DFT results

crystal, symmetry, case, functional, remark, hole mass (harmonic mean over directions) [m_e]
C22H24S2, P-1, P = 3 GPa, DFT-LDA, doubtful, 1.943
C6H12O6Re2S2, P-1, at 2 GPa, r2SCAN+rVV10, doubtful, 3.394
ordered GaTe0.25Se0.75, P63mc, -, r2SCAN+D4, -, 0.233
Sr5N2Se2, C2/m, at 6 GPa, DFT (PBEsol), -, 0.871